Computed values

* Hf(OiPr)4 adsorbed on bare Cu(111), coverage 0.67 per nm², intact: r²SCAN+rVV10 shortest Hf(adsorbate)-Cu(surface) bond length 3.16 Å, shortest O(adsorbate)-Cu(surface) bond length 2.13 Å, largest Δd(Hf-O) on adsorption 0.077 Å, largest Δd(C-O) on adsorption 0.032 Å, largest Δd(C-H) on adsorption 0.012 Å